Simulation summary

PBEsol + Landauer transport predicts that the hcp-Os(0001)/fcc-Rh(111) heterointerface (layers bottom-up, max. strain 0.9%, close-packed directions parallel) (remark: the same calculation in r2SCAN missed its lab check; an idealized interface) has a Sharvin-corrected specific resistance of 0.440 fΩ m², an average electron reflection coefficient, incident from the bottom Os of 31.7 %, a mean electron reflection probability for incidence from the upper Rh of 54.7 % and a G/A (Landauer) of 0.9822 ×10¹⁵ S/m². r2SCAN + Landauer transport predicts that the C11b MoSi2(110) / about 10 Å of melt-quenched TaN / C11b MoSi2(110) junction (lowest-energy structure of 3 small-cell samples, stack written from bottom to top, close-packed directions parallel) (remark: this method missed its lab check on sharp joins of pure metals; a learned potential made the glass; sensitive to the cell, as the crystal has few channels) has a Sharvin-corrected specific resistance of 16.1 fΩ m², a R̄ of 64.8 % and a G/A (Landauer) of 0.04021 ×10¹⁵ S/m². LAK + Landauer transport gives the asymmetric 61.9° grain boundary (1 -5 5)/(-7 -1 1) (Σ17) in fluorite CoSi2 (remark: the same calculation in r2SCAN missed its lab check on pure metals' clean boundaries; may depend on the cell's size; a form of nearly equal energy has another resistance; may not be converged) a Sharvin-corrected specific resistance of 3.09 fΩ m², a mean electron reflection probability for incidence from the (1 -5 5) grain of 71.1 %, a mean electron reflection probability for incidence from the (-7 -1 1) grain of 70.7 % and a G/A (Landauer) of 0.2296 ×10¹⁵ S/m². r2SCAN + Landauer transport predicts that the Σ57 (871)[-111] symmetric tilt grain boundary in fcc Rh (remark: this method missed its lab check; a lower structure may exist; may not be converged) has a Sharvin-corrected specific resistance of 0.245 fΩ m², a R̄ of 36.2 % and a G/A (Landauer) of 1.480 ×10¹⁵ S/m². PBEsol + Landauer transport gives the (11-23)[1-100] symmetric tilt grain boundary in hcp Zr (remark: the same calculation in r2SCAN missed its lab check; a lower structure may exist) a Sharvin-corrected specific resistance of 3.78 fΩ m², a R̄ of 68.5 % and a G/A (Landauer) of 0.1814 ×10¹⁵ S/m². r2SCAN + Landauer transport gives the Σ65 (740)[001] symmetric tilt grain boundary in fcc Cu (remark: this method missed its lab check) a Sharvin-corrected specific resistance of 0.134 fΩ m², a R̄ of 13.4 % and a G/A (Landauer) of 1.005 ×10¹⁵ S/m². LAK + Landauer transport predicts that the Σ85 (760)[001] symmetric tilt grain boundary in fcc Al (remark: the same calculation in r2SCAN missed its lab check) has a Sharvin-corrected specific resistance of 0.223 fΩ m², a R̄ of 23.0 % and a G/A (Landauer) of 1.030 ×10¹⁵ S/m². PBEsol + Landauer transport predicts that the bcc Mo(110)/Cl (12.5 atoms/nm²)/bcc Mo(110) interface (from bottom to top, no twist between close-packed directions) (remark: the same calculation in r2SCAN missed its lab check on sharp joins of pure metals; an idealized interface; tunneling, so only an order of magnitude) has a Sharvin-corrected specific resistance of 149 fΩ m², a R̄ of 99.4 % and a G/A (Landauer) of 0.006686 ×10¹⁵ S/m². PBEsol + Landauer transport gives the Σ9 (771)/(-5-57)[1-10] asymmetric tilt grain boundary in rock-salt TiN (remark: the same calculation in r2SCAN missed its lab check on pure metals' clean boundaries; a lower structure may exist) a Sharvin-corrected specific resistance of 1.37 fΩ m², a mean electron reflection probability for incidence from the (771) grain of 63.2 %, a mean electron reflection probability for incidence from the (-5-57) grain of 64.5 % and a G/A (Landauer) of 0.4646 ×10¹⁵ S/m². LAK + Landauer transport gives the Σ3 (112)[1-10] symmetric tilt grain boundary in fcc Ir (remark: the same calculation in r2SCAN missed its lab check) a Sharvin-corrected specific resistance of 0.607 fΩ m², a R̄ of 54.4 % and a G/A (Landauer) of 0.8954 ×10¹⁵ S/m². PBEsol + Landauer transport gives the CsCl-type IrAl(110) / about 10 Å of melt-quenched TiN / CsCl-type IrAl(110) junction (lowest-energy structure of 3 small-cell samples, stack written from bottom to top, close-packed directions parallel) (remark: the same calculation in r2SCAN missed its lab check on sharp joins of pure metals; a learned potential made the glass) a Sharvin-corrected specific resistance of 14.1 fΩ m², a R̄ of 82.0 % and a G/A (Landauer) of 0.05828 ×10¹⁵ S/m². LAK + Landauer transport gives the Σ13 (31-40) twin boundary in WC-type WC (remark: the same calculation in r2SCAN missed its lab check on pure metals' clean boundaries) a Sharvin-corrected specific resistance of 25.4 fΩ m², a R̄ of 83.7 % and a G/A (Landauer) of 0.03295 ×10¹⁵ S/m².